Calculated properties

Calculations on SiSeS (P2₁) with SCAN+rVV10 yield a formation energy of -0.65 eV/atom.
Calculations on Al₂GaB₂Sb₅ (R3m) with GGA-PBEsol yield a formation energy of 0.24 eV/atom.
Calculations on the Ba-Sr-Ca-Li compound BaSrCa₂Li (P4/mmm) with PET-OMat-S (machine-learned potential) yield a formation energy of 0.13 eV/atom.
With r²SCAN, we obtain for TlIn4Br3I2 (C2/m) a formation energy of -0.78 eV/atom.
Calculations on Sn₃In₃SrBa₂H₃ (R3) with DFT-LDA yield a formation energy of -0.55 eV/atom.
Calculations on the W-Ru compound W₅Ru₃ (Cmmm) with HSE yield a formation energy of 0.08 eV/atom.
With r²SCAN+SOC, we obtain for calcium iridium rhodium nitride (Ca₂IrRhN₂) (Pmmm) a formation energy of -0.73 eV/atom.
With HSE, we obtain for La4Lu2O9 (P3m1) (remark: doubtful: it includes the strain energy of another functional's geometry) a formation energy of -3.50 eV/atom.
Calculations on hafnium palladium silicide (HfPdSi) (P6̄m2) with DFT-LDA yield a formation energy of -0.90 eV/atom.
Calculations on the Ni-In-Al compound Ni₃InAl₂ (P4/mmm) with GGA-PBEsol yield a formation energy of -0.49 eV/atom.
Calculations on HgAg₂SiTe₄ (I4̄2m) with r²SCAN yield a formation energy of -0.14 eV/atom.
Calculations on BaCuAs2 (Cmcm) with DFT-LDA (remark: doubtful: it includes the strain energy of another functional's geometry) yield a formation energy of -0.68 eV/atom.
With PET-MAD-S 1.6+D3(BJ) (machine-learned potential), we obtain for CdHg2Zn3Te6 (P3m1) a formation energy of -0.42 eV/atom.
Calculations on Bi₃GaAl₂Rb₃H₃ (R3) with HSE yield a formation energy of -0.32 eV/atom.
Calculations on tantalum tungsten molybdenum phosphide (TaW₂MoP₄) (Pmm2) with GGA-PBEsol yield a formation energy of -0.69 eV/atom.
Calculations on Li₂CN₂ (R3̄m) with GGA-PBEsol yield a formation energy of -0.71 eV/atom.
With GGA-PBEsol, we obtain for the Hf-Zr-Ta-Cu compound HfZrTaCu (I4/mmm) a formation energy of 0.06 eV/atom.
With r²SCAN, we obtain for the La-Ni-Al compound La₃NiAl₅ (P6̄2m) a formation energy of -0.46 eV/atom.
Calculations on titanium tungsten germanide (TiWGe) (P6̄2m) with PET-OMAD-S (machine-learned potential) yield a formation energy of -0.36 eV/atom.
Calculations on yttrium silver oxide (YAgO₂) (P6₃/mmc) with r²SCAN yield a formation energy of -2.49 eV/atom.
Calculations on half-Heusler IrTiSb (F4̄3m) with PET-OMAD-S (machine-learned potential) yield a formation energy of -0.78 eV/atom.
Calculations on the Ti-Pt compound Ti₃Pt (P6₃/mmc) with DFT-LDA (remark: doubtful: it includes the strain energy of another functional's geometry) yield a formation energy of -0.49 eV/atom.
With HSE, we obtain for Pt7Pd (Fm-3m) (remark: doubtful: it includes the strain energy of another functional's geometry) a formation energy of -0.02 eV/atom.
Calculations on the Ni-Au compound NiAu₃ (I4/mmm) with OFR2 yield a formation energy of 0.08 eV/atom.